When copper aluminum disulfide (space group Pmc2₁) is calculated with HSE06+D3, the ΔEf is -0.95 eV atom⁻¹.